DFT results

Q: What does HSE06@PBE give for trigonal InGaAlP3 in #156?
A: The theoretical band-gap energy is 1.95 eV.

Q: What does PBE+D3(BJ) give for a 2D sheet of rhombohedral TaS2 in #166 (4-layer slab)?
A: The average nearest-neighbor distance is 2.468 Å, the height difference Δz between the highest and lowest atoms is 20.93 Å and the average layer spacing d_avg is 5.945 Å.